DFT results

Formula  Symmetry  Case  Method  Remark  Result
rhombohedral Na3AuS2  R-3c, no. 167  -  HSE  -  electronic contribution to the dielectric constant 3.87; optical refractive index 1.97; birefringence 0.368; reflectance in the transparent region below the gap 0.106; α_e 16.2 Å³ per formula unit
wadeite (K2ZrSi3O9)  -  -  r²SCAN  -  static dielectric constant ε_0 9.0
monoclinic Cu2ZnSiTe2Se2  C2, no. 5  hole carriers  r2SCAN+SOC  The undoped crystal's own electrons and holes change the coefficient by 10 μV/K or more up to 10¹⁸ per cm³ at 600 K and up to 10¹⁹ at 900 K, and the second set's often at heavier doping and lower temperature too. Those values, of which some even have their sign reversed, hang on the gap, and on giving electrons and holes the same relaxation time. r2SCAN usually makes a gap too narrow. HSE06 gives these bands a gap of 1.24 eV  Seebeck coefficient α for a doping density of 1e+18/cm³ at 600 K 590 μV K⁻¹; Seebeck coefficient α for a doping density of 1e+19/cm³ at 600 K 406 μV K⁻¹; Seebeck coefficient α for a doping density of 1e+20/cm³ at 600 K 228 μV K⁻¹; Seebeck coefficient α for a doping density of 1e+21/cm³ at 600 K 106 μV K⁻¹
monoclinic TeSe5  C2, no. 5  -  r2SCAN+rVV10  -  computed E_g (nonpolar reference) 0.43 eV
tetragonal Ga2SbS4  P4/nnc, no. 126  electron transport  r2SCAN+SOC  -  (S²σ/τ)_max at T = 300 K 7.1 ×10¹⁰ W/(m K² s); (S²σ/τ)_max at T = 600 K 8.5 ×10¹⁰ W/(m K² s); (S²σ/τ)_max at T = 900 K 8.2 ×10¹⁰ W/(m K² s)
rhombohedral Ag3BiS3  R3c, no. 161  -  r²SCAN  -  shortest Ag–S distance 2.46 angstrom; shortest Bi–S distance 2.59 angstrom
orthorhombic Ba2ZnAs2  Cmc21, no. 36  at 600 K  r2SCAN+rVV10  -  median heat-carrier speed in the most thermally conductive direction 1.3 km/s; median lifetime of heat-carrying phonons along the direction of highest thermal conductivity 3.9 ps
TlPO4  Cmcm  -  r2SCAN+SOC  -  intrinsic S_aa(900 K) -657 μV K⁻¹; thermopower S (undoped, b direction, 900 K) -574 μV K⁻¹; S_c (undoped, 900 K) -604 μV K⁻¹
trigonal Ca2Bi2Se5  P-3m1, no. 164  electron transport  r2SCAN+SOC  The undoped crystal's own electrons and holes change the coefficient by 10 μV/K or more up to 10¹⁸ per cm³ at 600 K and up to 10¹⁹ at 900 K, and the second set's often at heavier doping and lower temperature too. Those values hang on the gap, and on giving electrons and holes the same relaxation time. r2SCAN usually makes a gap too narrow. HSE06 gives these bands a gap of 0.72 eV  Seebeck coefficient α for a doping density of 1e+18/cm³ at 300 K -338 μV K⁻¹; Seebeck coefficient α for a doping density of 1e+19/cm³ at 300 K -160 μV K⁻¹; Seebeck coefficient α for a doping density of 1e+20/cm³ at 300 K -60 μV K⁻¹
cubic WO3  Im-3, no. 204  electron transport  HSE06+SOC  -  Seebeck coefficient α for a doping density of 1e+18/cm³ at 900 K -650 μV K⁻¹; Seebeck coefficient α for a doping density of 1e+19/cm³ at 900 K -453 μV K⁻¹; Seebeck coefficient α for a doping density of 1e+20/cm³ at 900 K -268 μV K⁻¹; Seebeck coefficient α for a doping density of 1e+21/cm³ at 900 K -109 μV K⁻¹
stannite-type CuZn2GaS4  -  -  r²SCAN  -  rms vibrational amplitude of sulfur in the c direction at 298 K 0.088 angstrom; square root of the mean-square displacement (MSD) of S along an axis normal to c at 298 K 0.088 angstrom
monoclinic Y2NiCoO6  P21/c, no. 14  -  r2SCAN+U and HSE06  -  static dielectric constant ε_0 16.9
cubic FrCaBO3  P213, no. 198  -  r²SCAN  -  average volume per atom 18.5 Å³/atom
MnNiAs  P-62m  -  r²SCAN  -  vibrational free energy F_vib at T = 50 K 31 meV atom⁻¹; vibrational free energy F_vib at T = 100 K 27 meV atom⁻¹; vibrational free energy F_vib at T = 200 K 9 meV atom⁻¹; vibrational free energy F_vib at T = 298 K -20 meV atom⁻¹; vibrational free energy F_vib at T = 600 K -153 meV atom⁻¹; vibrational free energy F_vib at T = 1000 K -388 meV atom⁻¹
monoclinic AgP3Se6  C2, no. 5  -  r2SCAN and r2SCAN+rVV10  -  highest polar LO phonon frequency 495 cm^-1
γ-Zn3(PO4)2  P21/c  -  r²SCAN  -  u_rms(O) along a at 298 K 0.103 angstrom; r.m.s. amplitude of vibration of oxygen parallel to the b axis at 298 K 0.101 angstrom; rms vibrational amplitude of oxygen in the c direction at 298 K 0.107 angstrom